DFT results

Compound & Functional & Remark & Standard deviation over sites beside voids of the transition level (0/-2) [eV] & Standard deviation over sites beside voids of the transition level (0/-1) [eV] & Standard deviation over sites beside voids of the transition level (-1/-2) [eV] \\
\hline
O$_2$ as a molecular interstitial in an amorphous oxide with cation composition Ga:Zn = 1:1 & HISS & a learned potential made the glass; not checked against measurements, and a related check on crystals missed & 0.18 & 0.31 & 0.32 \\
interstitial O$_2$ in an amorphous In–Ga–Zn oxide with atomic ratio In:Ga:Zn = 1:4:1 & r²SCAN & a learned potential made the glass; not checked against measurements, and a related check on crystals missed & 0.18 & 0.34 & 0.25 \\